First-principles data

TASK on r2SCAN geometries gives Sb-substituted SiGe (F-43m, 3.12% Sb occupancy on the Ge site, 7.3×10²⁰ cm⁻³) (ordered alloy, periodically repeated neutral dopants, lattice constants fixed at the undoped r2SCAN values, no SOC) (remark: not checked against measurements) an EF − EC (undoped host with the same number of electrons in jellium) of 0.239 eV.
r2SCAN gives InGaZnO4 (space group R3m) doped with 1.4×10²¹ cm⁻³ Si on 11.1% of the In sites (Ga/Zn layer-ordered crystal, periodic neutral dopants, pristine r2SCAN cell, no SOC) (remark: not checked against measurements) a Fermi level position above the CBM of 1.330 eV.
LAK on r2SCAN geometries gives InGaZnO4 (space group R3m) doped with 3.1×10²¹ cm⁻³ La on 25% of the Zn sites (Ga/Zn layer-ordered crystal, periodic neutral dopants, pristine r2SCAN cell, no SOC) (remark: not checked against measurements) an EF − EC (undoped host with the same number of electrons in jellium) of 1.961 eV.
TASK on r2SCAN geometries gives Si (Fd-3m) doped with 1.56 at.% substitutional As (7.7×10²⁰ cm⁻³) (periodically doped with neutral impurities, r2SCAN cell parameters from before doping, excluding SOC) (remark: not checked against measurements) an EF − EC (undoped host with the same number of electrons in jellium) of 0.248 eV.